Simulation summary

1. conversion of surface-bound CO to surface C and surface O on iridium (111) already carrying 7.8 CO per square nanometre, periodic surface cell of 1.03 square nanometres: rev-vdW-DF2 (remark: this method missed its lab check on clean surfaces' barriers; the layer rearranges into a higher form than its reference, and a lower one may exist) forward barrier Ea,fwd, referenced to the adsorbed reactant 3.30 eV, activation energy of the reverse reaction from the separately adsorbed products 1.89 eV, apparent activation energy relative to the gas-phase reactant 1.66 eV, transition-state destabilisation relative to the clean surface, both energies referenced to the gas (positive = less stable) 0.72 eV
2. reaction Ru(CH2CHCHCH2)(PhEt)* → Ru(cyclo[C(CH2CH2)CHCHCHCHCH])(CH2CHCHCH2)* + H* on Ru(10-15) precovered with 5.9 O per nm², 1.69 nm² cell, PhEt: ethylbenzene: r2SCAN+rVV10//rev-vdW-DF2 (remark: the same calculation in rev-vdW-DF2 missed its lab check on clean surfaces' barriers; the layer rearranges into a higher form than its reference, and a lower one may exist; the search may have missed a lower arrangement of the layer) forward barrier Ea,fwd, referenced to the adsorbed reactant 0.60 eV, apparent activation energy relative to the gas-phase reactant -2.72 eV
3. BH2F(ads) → BH2(ads) + F(ads) on the Rh(100) surface: rev-vdW-DF2 (remark: this method missed its lab check; the path may rise further; only an estimate, as no saddle converged; further bonds break past the saddle) forward barrier Ea,fwd, referenced to the adsorbed reactant 0.01 eV, apparent activation energy relative to the gas-phase reactant -0.09 eV
4. elementary step NH3* → NH2* + H* on Br-covered Mo(321) with 7.2 preadsorbed Br atoms per nm², periodic surface cell of 1.11 square nanometres: r2SCAN+rVV10//rev-vdW-DF2 (remark: the same calculation in rev-vdW-DF2 missed its lab check on clean surfaces' barriers) forward barrier Ea,fwd, referenced to the adsorbed reactant 0.92 eV, activation energy of the reverse reaction from the separately adsorbed products 1.87 eV, transition-state destabilisation relative to the clean surface, both energies referenced to the gas (positive = less stable) 0.38 eV